| Formula | Space group | Functional | Mean bond length between the K site and its 6 nearest neighbours [Å] |
|---|---|---|---|
| K4RuIrO6 | No. 5 | PBE | 2.676 |